Computed values

amorphous In-Ga-Zn-O (In:Ga:Zn = 5:1:3), Zn atom (neighbours O at 1.96, 1.96 and 1.98 Å; H at 1.62 Å; nearest metal Zn at 2.69 Å; 1.62 Å from the defect) at an O vacancy holding one H (charge +1; as H on metal; the missing O was bonded to 3 In and 1 Zn; nearest metals Zn at 1.9 Å, In at 2.1 Å, In at 2.2 Å, In at 2.8 Å and Zn at 3.0 Å) by LAK on r2SCAN geometries (remark: such values missed their lab check; a learned potential made the glass; the sign means little, as η is near 1) → quadrupole coupling C_Q of ⁶⁷Zn 12.5 MHz, field-gradient asymmetry η 0.92
indium zinc oxide (amorphous, 1 In per 5 Zn), Zn atom (bonded to 2 O and 1 H; to 4 O without the defect; 1.73 Å from the defect) at interstitial H (charge -1; as H on metal; nearest metals Zn at 1.7 Å, Zn at 1.7 Å, Zn at 1.9 Å, Zn at 3.1 Å and Zn at 3.2 Å) by LAK on r2SCAN geometries (remark: such values missed their lab check; a learned potential made the glass; usually not the lowest form at this charge) → quadrupole coupling C_Q of ⁶⁷Zn 47.8 MHz